| Compound | Symmetry | Functional | Result | experimental value |
|---|---|---|---|---|
| NaPt4S8 | R-3m | DFT (r2SCAN) | ρ_calc 5.96 g/cm^3; formation energy with respect to competing phases 39 meV atom⁻¹; cohesive energy (E_coh) 4.17 eV per atom; DOS at E_F 0.43 per eV per atom | - |
| BeAl2GeN4 | I-42m, tetragonal | DFT (r2SCAN) | ρ_calc 4.04 g/cm^3; formation energy with respect to competing phases 38 meV atom⁻¹; cohesive energy (E_coh) 5.41 eV per atom | - |
| Ca2Rh3Si | R-3m, rhombohedral | DFT (r2SCAN) | ρ_calc 6.76 g/cm^3; formation energy with respect to competing phases -13 meV atom⁻¹; cohesive energy (E_coh) 4.93 eV per atom; DOS at E_F 0.43 per eV per atom | - |
| Ag2ZnSnS4 | I-42m | DFT (r2SCAN) | ρ_calc 4.78 g/cm^3; formation energy with respect to competing phases 20 meV atom⁻¹; cohesive energy (E_coh) 3.25 eV per atom | Ag2ZnSnS4 (pirquitasite, I-4): density = 4.822 g/cm³ (calculated from X-ray cell, X-ray diffraction) |
| Hf3ZrC2 | R-3m | r2SCAN+rVV10 | ρ_calc 10.87 g/cm^3; formation energy with respect to competing phases 20 meV atom⁻¹; cohesive energy (E_coh) 7.68 eV per atom; DOS at E_F 0.31 per eV per atom | - |
| Li4Co2Si3O10 | C2/c, monoclinic | r2SCAN+U | ρ_calc 3.18 g/cm^3; formation energy with respect to competing phases 35 meV atom⁻¹ | - |
| Ca3Au4 | R-3 | DFT (r2SCAN) | ρ_calc 9.29 g/cm^3; formation energy with respect to competing phases 2 meV atom⁻¹; cohesive energy (E_coh) 3.67 eV per atom; DOS at E_F 0.37 per eV per atom | - |
| CaZn2Ga | Amm2, orthorhombic | DFT (r2SCAN) | ρ_calc 5.28 g/cm^3; formation energy with respect to competing phases 44 meV atom⁻¹; cohesive energy (E_coh) 2.33 eV per atom; DOS at E_F 0.32 per eV per atom | - |
| HfFe31Pd32 | I4/mmm, tetragonal | DFT (r2SCAN) | ρ_calc 9.98 g/cm^3; formation energy with respect to competing phases 30 meV atom⁻¹; cohesive energy (E_coh) 4.55 eV per atom; DOS at E_F 0.57 per eV per atom | - |
| O3-LiMoO2 | - | DFT (r2SCAN) | ρ_calc 6.30 g/cm^3; formation energy with respect to competing phases 103 meV atom⁻¹; cohesive energy (E_coh) 5.23 eV per atom; DOS at E_F 0.23 per eV per atom | - |
| PbZrO4 | P2/c, monoclinic | DFT-PBEsol | ρ_calc 7.66 g/cm^3; formation energy with respect to competing phases 44 meV atom⁻¹ | - |
| Fe21O23 | P1 | r2SCAN+U | ρ_calc 5.56 g/cm^3; formation energy with respect to competing phases 42 meV atom⁻¹ | - |